Simulation summary

According to r²SCAN, Li4TeO5 (space group I4/m) has a DOS effective mass of electrons m_de of 0.72 m0, a hole DOS mass of 13.28 m0, a m*_e along the lightest axis of 0.65 m0, an electron effective mass in the heaviest direction of 0.79 m0, an energy of the lowest opposite-spin conduction state above the conduction band minimum of 0.00 eV and a minimum VB1–VB2 splitting over states near the VBM of 0.03 eV.
At the r²SCAN level, BaY4Si3O13 (space group P63) shows a DOS effective mass of electrons m_de of 2.48 m0, a hole DOS mass of 9.96 m0, a smallest vertical gap to the next band up among states near the conduction band edge of 0.20 eV, a m*_e along the lightest axis of 0.88 m0, an electron effective mass in the heaviest direction of 4.71 m0 and an energy of the lowest opposite-spin conduction state above the conduction band minimum of 0.00 eV.
According to r²SCAN, Y5Si3O12N (space group P21/m) has a DOS effective mass of electrons m_de of 3.09 m0, a hole DOS mass of 13.51 m0, a smallest vertical gap to the next band up among states near the conduction band edge of 0.14 eV, a m*_e along the lightest axis of 0.93 m0, an electron effective mass in the heaviest direction of 5.78 m0 and an energy of the lowest opposite-spin conduction state above the conduction band minimum of 0.00 eV.
At the r²SCAN, without spin-orbit coupling, at 300 K level, Ni2SiO6 (space group P-31m) shows a DOS effective mass of electrons m_de of 0.85 m0 and a hole DOS mass of 2.63 m0.
According to a calculation of effective masses (r²SCAN on HSE06's structure, without spin-orbit coupling), Zr3SnO8 (space group Pc) has a DOS effective mass of electrons m_de of 1.11 m0, a hole DOS mass of 3.56 m0, a mean hole effective mass m_h* of 3.06 m0, a smallest vertical gap to the next band up among states near the conduction band edge of 0.14 eV, a m*_e along the lightest axis of 0.85 m0 and an electron effective mass in the heaviest direction of 2.28 m0.
At the r²SCAN+rVV10, without spin-orbit coupling, at 300 K level, PdS2 (space group R-3m) shows a DOS effective mass of electrons m_de of 1.91 m0 and a hole DOS mass of 4.02 m0.
At the r²SCAN+rVV10 level, defect chalcopyrite CdAl2S4 (space group I-4) shows a DOS effective mass of electrons m_de of 0.30 m0, a hole DOS mass of 9.26 m0, a smallest vertical gap to the next band up among states near the conduction band edge of 0.43 eV, a m*_e along the lightest axis of 0.27 m0, an electron effective mass in the heaviest direction of 0.43 m0 and an energy of the lowest opposite-spin conduction state above the conduction band minimum of 0.00 eV.
According to r²SCAN+rVV10, without spin-orbit coupling, at 300 K, monoclinic As2Se3 (space group P21/c) has a DOS effective mass of electrons m_de of 2.82 m0 and a hole DOS mass of 1.90 m0.
According to r²SCAN, Cd2AuAlS4 (space group I-42m) has a DOS effective mass of electrons m_de of 0.18 m0, a hole DOS mass of 7.26 m0, a smallest vertical gap to the next band up among states near the conduction band edge of 1.97 eV, a m*_e along the lightest axis of 0.18 m0, an electron effective mass in the heaviest direction of 0.19 m0 and an energy of the lowest opposite-spin conduction state above the conduction band minimum of 0.00 eV.
At the r²SCAN+rVV10, without spin-orbit coupling, at 300 K level, HfSn2S4 (space group Pnma) shows a DOS effective mass of electrons m_de of 2.59 m0 and a hole DOS mass of 1.66 m0.
According to r²SCAN, Sr4HfN4 (space group P-1) has a DOS effective mass of electrons m_de of 0.39 m0, a hole DOS mass of 2.77 m0, a smallest vertical gap to the next band up among states near the conduction band edge of 0.78 eV, a m*_e along the lightest axis of 0.32 m0, an electron effective mass in the heaviest direction of 0.48 m0 and an energy of the lowest opposite-spin conduction state above the conduction band minimum of 0.00 eV.
According to r²SCAN+rVV10, without spin-orbit coupling, at 300 K, MnAlSi (space group P4/mmm) has a DOS effective mass of electrons m_de of 3.60 m0 and a hole DOS mass of 3.06 m0.
According to r²SCAN+rVV10, α-PbO has a DOS effective mass of electrons m_de of 0.53 m0, a hole DOS mass of 4.23 m0, a smallest vertical gap to the next band up among states near the conduction band edge of 0.00 eV, a m*_e along the lightest axis of 0.31 m0, an electron effective mass in the heaviest direction of 0.41 m0 and an energy of the lowest opposite-spin conduction state above the conduction band minimum of 0.00 eV.
According to r²SCAN+rVV10, Sr3PbS4 (space group Pm-3m) has a DOS effective mass of electrons m_de of 0.78 m0, a hole DOS mass of 0.18 m0, a smallest vertical gap to the next band up among states near the conduction band edge of 0.00 eV, a m*_e along the lightest axis of 0.24 m0, an electron effective mass in the heaviest direction of 0.24 m0 and an energy of the lowest opposite-spin conduction state above the conduction band minimum of 0.00 eV.
According to a calculation of effective masses (r²SCAN on HSE06's structure, without spin-orbit coupling), Al2OSe2 (space group P-3m1) has a DOS effective mass of electrons m_de of 0.28 m0, a hole DOS mass of 3.07 m0, a mean hole effective mass m_h* of 1.03 m0, a smallest vertical gap to the next band up among states near the conduction band edge of 0.57 eV, a m*_e along the lightest axis of 0.21 m0 and an electron effective mass in the heaviest direction of 0.52 m0.
At the a calculation of effective masses (r²SCAN on HSE06's structure, without spin-orbit coupling) level, PbHf3O8 (space group Immm) shows a DOS effective mass of electrons m_de of 0.46 m0, a hole DOS mass of 2.00 m0, a mean hole effective mass m_h* of 2.04 m0, a smallest vertical gap to the next band up among states near the conduction band edge of 2.71 eV, a m*_e along the lightest axis of 0.35 m0 and an electron effective mass in the heaviest direction of 0.81 m0.
At the r²SCAN, without spin-orbit coupling, at 300 K level, Ca2Mg6SnP6 (space group R-3) shows a DOS effective mass of electrons m_de of 1.56 m0 and a hole DOS mass of 3.47 m0.
According to r²SCAN, YCrS3 (space group Pnma) has a DOS effective mass of electrons m_de of 0.86 m0, a hole DOS mass of 3.48 m0, a smallest vertical gap to the next band up among states near the conduction band edge of 0.00 eV, a m*_e along the lightest axis of 0.66 m0, an electron effective mass in the heaviest direction of 4.68 m0 and an energy of the lowest opposite-spin conduction state above the conduction band minimum of 0.87 eV.